Computed values

Within PBE0-D3(BJ)//ωB97X-D3(BJ), the reaction Co(CO)(NO)(N2)(g) + e⁻ → Co(CO)(N2)⁺(g) + NO(g) + 2e⁻ (remark: not checked against measurements) is found to have an E_th (thermochemical, 0 K) of 8.41 eV.
the gas-phase dissociative electron attachment e⁻ + TiCpH2 → TiCpH⁻ + H was studied in r²SCAN-D4//ωB97X-D3(BJ) (remark: not checked against measurements; a ground state's spin is unsure), where its E_th (thermochemical, 0 K) equals 1.94 eV.
Within transition-state theory on r²SCAN+rVV10, the reaction Ge2H6(g) → Ge2H5* + H* (dissociative adsorption; Ge2H5 goes to the Ge atom and H to the Si atom) at the two atoms of one dimer (bare Si and bare Ge) on 2×1 reconstruction of the clean Si(001) surface (surface supercell of 2.36 nm²) (remark: this method missed its lab check on barriers; a barrierless path may exist) is found to have a log10 of the rate constant in s⁻¹ from the adsorbed state at 800 °C of 10.6 and a log10 of the rate constant in s⁻¹ from the adsorbed state at 1000 °C of 10.8.
an isolated H⁰–Re⁰ atom pair (lowest electronic state found, head-on collision, vs. center-of-mass energy) was studied in scalar-relativistic PBE0 (remark: not checked against measurements; lacks spin-orbit coupling, which matters here), where its classical turning point at 1 eV equals 1.191 angstrom, its classical turning point at 3 eV equals 1.112 angstrom, its classical turning point at 10 eV equals 0.955 angstrom, its classical turning point at 30 eV equals 0.763 angstrom and its classical turning point at 100 eV equals 0.546 angstrom.
A N interstitial in monoclinic hafnium oxide (total spin moment of 0 μB in the -1 charge state and 1 μB in the -2 charge state) was studied in r2SCAN meta-GGA (remark: one charge is never the lowest (negative U); this method missed its lab check), where its transition level ε(-1/-2) measured from the VBM equals 3.49 eV and its transition level ε(-1/-2) measured down from the CBM equals 1.09 eV.
Within r²SCAN+rVV10//rev-vdW-DF2, the surface reaction N2(ad) → 2 N(ad) on Mo(110) with coadsorbed CN (5.3 nm⁻²) (A = 1.12 nm²) (remark: not checked against measurements; the layer rearranges into a higher form than its reference, and a lower one may exist) is found to have an energy change of the surface reaction, each species adsorbed on its own of -2.04 eV.
Within r²SCAN+rVV10, one Ir atom on free-standing monolayer h-BN with a four-atom hole (one B and its three neighbours) (where it lands) (remark: this method missed its lab check) is found to have a magnitude of z relative to the sheet midplane of 0.07 angstrom.
An O atom (bonded to 2 In and 2 Zn at 1.92 to 2.39 Å) in amorphous indium zinc oxide with an atomic In:Zn ratio of 2:1 (defect-free, melt-quenched sample 1) was studied in r2SCAN meta-GGA (remark: such values missed their lab check; a learned potential made the glass), where its oxygen-17 quadrupolar coupling C_Q equals 1.44 MHz and its asymmetry parameter η of the electric field gradient tensor equals 0.67.
An Al atom (bonded to 2 C and Cl, and to Ni of the surface) of intact adsorbed AlMe2Cl on bare NiAl(110) (coverage 1.08 per nm²) was studied in r²SCAN ΔSCF on r²SCAN+rVV10 geometries (remark: its lab check passed, but had no case like this; its calibration, in a metal, may not carry over), where its binding energy E_b of the aluminum 2p3/2 level with respect to the Fermi energy after calibration to one experimental line equals 72.49 eV.
atomic F adsorbed on hydroxylated tetragonal SrTiO3(001), SrO-ended, with 3.3 OH that bridge two Sr and 3.3 lattice OH per nm² (surface concentration 0.83E14 cm-2) was studied in RPBE-D3//r²SCAN+rVV10 (remark: not checked against measurements; the real surface's reconstruction is left out; the surface is metastable, as it has a lower form; a bond of the surface opens), where its energy of adsorption, negative when adsorption is favorable equals -2.92 eV and its ΔE_ads relative to ½ F2(g) equals -1.94 eV.
trifluoroacetylacetone (enol) adsorbed on bare RuAl(110) (coverage 1.00 per nm², intact) was studied in r²SCAN+rVV10, where its net Bader charge of the adsorbate equals -1.22 e and its change in work function on adsorption (ΔΦ) equals -0.13 eV.
chlorine incorporated in place of oxygen in the amorphous Ga2O3 network (averaged across sites) was studied in r2SCAN meta-GGA (remark: a learned potential made the glass; not checked against measurements), where its transition level ε(+1/-1) measured down from the CBM equals -0.19 eV.
Within DFT (PBEsol), Ta [Im-3m] (in shear on (112) along [11-1], other stresses relaxed) is found to have a Cauchy shear stress τ under 14% shear deformation of 6.28 GPa, a Cauchy shear stress τ under 17.5% shear deformation of 8.30 GPa, a Cauchy shear stress τ under 21% shear deformation of 10.2 GPa, a Cauchy shear stress τ under 24.5% shear deformation of 11.4 GPa, a Cauchy shear stress τ under 28% shear deformation of 12.4 GPa and a Cauchy shear stress τ under 31.5% shear deformation of 13.4 GPa.
Within r²SCAN ΔSCF on r²SCAN+rVV10 geometries, a Si atom (bonded to 2 H and 2 Cl, and to O of the surface) of intact adsorbed SiH2Cl2 on bare, unpassivated (100) MgO (areal coverage of 0.71 per square nanometer) (remark: not checked against measurements; a bond of the surface opens) is found to have a Si 2p3/2 core-level shift relative to Si bonded to 2 H and 2 Cl in gas-phase SiH2Cl2 of -2.54 eV, an initial-state Si 2p3/2 binding-energy shift vs. Si bound to 2 H and 2 Cl in SiH2Cl2(g) of -1.36 eV and a ΔBE_final(Si 2p3/2) (screening term, vs Si bonded to 2 H and 2 Cl in gas-phase SiH2Cl2) of -1.18 eV.
Within r²SCAN+rVV10, the reaction HfCl4 → HfCl3* + Cl* at a full inhibitor layer of butylamine (bound by BuNH2 → C4H10N* + ½ H2; 2.5 per nm²), less one molecule per cell, on Ru (0001), bare (supercell area of 1.57 nm²) (remark: not checked against measurements) is found to have a TS energy relative to separated reactants of -2.89 eV, an E_a from the adsorbed state of 0.14 eV, a transition-state energy difference between the inhibited and uninhibited surfaces (inhibited − uninhibited, each at its best site) of -0.07 eV and an E(adsorbed products) − E(separated reactants) of -2.96 eV.
Within ωB97M-V//ωB97X-D3(BJ), the F-loss channel forming SbF3⁻ in DEA to gaseous SbF4 (remark: not checked against measurements) is found to have an E_th (thermochemical, 0 K) of 0.61 eV.
Within r2SCAN meta-GGA, a substitutional C atom neighboring a H interstitial in diamond cubic silicon (charge +1, C3v symmetry, local vibrational mode: the highest of 4, mainly a stretch of C-H) (remark: the neighbours' giving way would lower it by roughly 1%) is found to have a 1D anharmonic fundamental frequency along this mode of 2422 cm-1, an anharmonic wavenumber of the first overtone of 4579 cm-1, an anharmonic fundamental wavenumber with deuterium substituted for hydrogen of 1827 cm-1, an anharmonic isotopic frequency ratio ν_H/ν_D of 1.325 and a relative anharmonic shift from the harmonic wavenumber of -8.9 %.
Within r²SCAN+rVV10, the band of the Si-H stretch of SiH bonded to two Ge and Si (one mode per cell) at the reacting site after the step Si2H6(g) → Si2H5* + H* (at the two atoms of one dimer (bare Si and bare Si)) on clean Si0.25Ge0.75(001)-2×1 (simulation cell of 2.5 nm²) (remark: the product may have lower forms) is found to have a harmonic vibrational wavenumber ν̃ of 2152 cm-1, a fundamental frequency in the Morse oscillator model of 2072 cm-1 and a harmonic wavenumber after deuteration (H → D) of 1548 cm-1.
A surface O atom (bonded to H and Si, and to Hf of the adsorbate; 3.3 Å below the adsorbate-free surface's top heavy atom) beside intact adsorbed HfF4 on low-cristobalite SiO2 (101) facet carrying trimethylsilyloxy groups at 2.4/nm² and OH at 2.4/nm² (areal coverage of 0.61 per square nanometer) was studied in r²SCAN ΔSCF on r²SCAN+rVV10 geometries (remark: its lab check passed, but had no case like this; one of several forms of this termination), where its O 1s core-electron binding energy (CEBE) from the adsorbate-free substrate's vacuum level on a scale anchored to one measured line equals 539.08 eV, its O 1s binding energy shift relative to the substrate peak equals 1.81 eV, its O 1s CLS in the initial-state approximation, relative to the substrate peak equals 1.51 eV and its core-hole screening contribution to the O 1s BE shift relative to the substrate signal equals 0.30 eV.
The exchange of a host Mo atom with a neighboring Mo vacancy in Mo3Al intermetallic [Pm-3n] (hop length 3.03 Å, hop vector (-0.25, 0.5, -0.25) in units of the lattice vectors a, b, c) was studied in RPBE (remark: not checked against measurements), where its forward hop barrier equals 3.22 eV.
an isolated Cu⁰–Sr⁰ atom pair (lowest-lying electronic state obtained) was studied in scalar-relativistic r²SCAN, where its energy gap between the two lowest electronic configurations found at 0.4 Å equals 0.15 eV, its energy gap between the two lowest electronic configurations found at 0.45 Å equals 0.80 eV, its energy gap between the two lowest electronic configurations found at 0.5 Å equals 0.96 eV, its energy gap between the two lowest electronic configurations found at 0.6 Å equals 0.10 eV, its energy gap between the two lowest electronic configurations found at 0.7 Å equals 0.44 eV and its energy gap between the two lowest electronic configurations found at 0.8 Å equals 0.51 eV.
Within r2SCAN meta-GGA, m-Hf0.5Zr0.5O2 (space group P21/c) with substitutional Y at 6.25% and Sc at 6.25% of cation sites plus charge-compensating vacancies at 3.12% of O sites (fully relaxed Hf14Zr14Y2Sc2O62 supercell, one special quasi-random structure) is found to have a mean static k value at fixed strain of 18.3, a lowest principal static κ at fixed strain of 15.6, an intermediate principal component of the static permittivity tensor (clamped) of 18.8 and an ε_max^S (static, largest principal value) of 20.4.
β-Si3N4(10-10) after exchange of 1.5 N/nm² for Cl at a Cl:N ratio of 3:1, starting from the bare surface (cell area 1.32 nm²) was studied in r²SCAN+rVV10 (remark: a rebuilt layer, which a real surface needn't reach), where its mean net atomic charge (Bader) of added Cl with 1 Si neighbors equals -0.78 e and its average Cl–Si bond length of added Cl bonded to 1 Si equals 2.032 angstrom.
Within r²SCAN-D4//ωB97X-D3(BJ), gaseous BF2(OH2) (name: aquadifluoroboron) (remark: not checked against measurements) is found to have an IP_vert of 8.18 eV, an IE_ad of 5.90 eV, an EA_v of 0.15 eV, an adiabatic electron affinity EA_ad (anion fragments into a weakly bound complex) of 1.26 eV and a VDE (fragmented anion, loosely held together) of 2.03 eV.